Formula  Space group  Method  Remark  Result
Sr4RhAg3  R-3m  PET-OMat-S (machine-learned potential)  -  isotropic shear modulus μ (Hill approximation) 15.52 GPa; VRH-averaged elastic modulus E 40.41 GPa; C11 53.77 GPa; C12 25.42 GPa; C13 21.67 GPa; C33 60.55 GPa
Ba4Al6O12Te  I-43m  DFT (PBEsol)  -  isotropic shear modulus μ (Hill approximation) 39.46 GPa; VRH-averaged elastic modulus E 102.8 GPa; C11 125.1 GPa; C12 67.18 GPa; C44 48.55 GPa
CoPd3Ni3  R3m  SevenNet-0 (machine-learned potential)  -  isotropic shear modulus μ (Hill approximation) 53.44 GPa; VRH-averaged elastic modulus E 145.7 GPa; C11 292.9 GPa; C12 148.1 GPa; C13 106.1 GPa; C33 295.1 GPa
InBiTe  Pnma  PET-OMat-S (machine-learned potential)  doubtful: it relaxed to a cell whose proportions differ from the given one's by over 8%  isotropic shear modulus μ (Hill approximation) 11.14 GPa; VRH-averaged elastic modulus E 27.52 GPa; Poisson's ratio from the Hill-averaged bulk and shear moduli 0.235; vL (polycrystal) 2.183 km s⁻¹; shear sound speed (polycrystalline) 1.284 km s⁻¹; ΘD (elastic) 127.2 K
MgZnLa2Sn2  Immm  PET-MAD-S 1.6 (machine-learned potential)  -  isotropic shear modulus μ (Hill approximation) 24.88 GPa; VRH-averaged elastic modulus E 63.81 GPa; Poisson's ratio from the Hill-averaged bulk and shear moduli 0.282; vL (polycrystal) 3.677 km s⁻¹; shear sound speed (polycrystalline) 2.025 km s⁻¹; ΘD (elastic) 222.4 K
HfVAg  P4/nmm  PET-OMAD-S (machine-learned potential)  -  isotropic shear modulus μ (Hill approximation) 33.68 GPa; VRH-averaged elastic modulus E 93.19 GPa; C11 180.4 GPa; C12 102.8 GPa; C13 119.1 GPa; C33 155.4 GPa
CoIrF6  P-3  PET-OMat-S (machine-learned potential)  -  isotropic shear modulus μ (Hill approximation) 25.16 GPa; VRH-averaged elastic modulus E 59.89 GPa; maximum zone-centre vibrational frequency of the computational cell 586.9 cm⁻¹; ΔE relative to the R-3 configuration 79.05 meV/atom; Poisson's ratio from the Hill-averaged bulk and shear moduli 0.190; vL (polycrystal) 3.362 km s⁻¹
Ti2Cr2AlC3 MAX phase  -  MACE-MPA-0 (machine-learned potential)  -  isotropic shear modulus μ (Hill approximation) 150.0 GPa; VRH-averaged elastic modulus E 366.3 GPa; C11 450.7 GPa; C12 114.0 GPa; C13 138.5 GPa; C33 309.4 GPa